Computed values

| compound | symmetry | functional | remark | energy of mixing from Al4CO4 and Al4CS4 in the Cmc21 structure [meV/atom] |
|---|---|---|---|---|
| Al8C2S7O | Cm, no. 8 | DFT-PBEsol | doubtful: the cell and its end members may not have kept one structure | 68.95 |